First-principles data

compound  system  theory  remark  transition level above valence band of orthorhombic Hf0.5Zr0.5O2 (+2/+1) [eV]
O vacancy with 2 F atoms added near the interface between orthorhombic Hf0.5Zr0.5O2(100) and amorphous Al2O3  within non-crystalline Al2O3, 0.7 Å from interface no. 1  HISS  one site in one model; a metastable level in HSE06; involves a charge at which the stack's own anions bond to each other; the same calculation in HSE06 missed its lab check  2.32
O vacancy near the interface of orthorhombic Hf0.5Zr0.5O2(100) on amorphous SiO2  d = 3.0 Å from interface 1, in the o-Hf0.5Zr0.5O2 region  DFT-r2SCAN  one site in one model; a nearby site is lower; a lower state of another sort isn't counted; the same calculation in HSE06 missed its lab check  3.28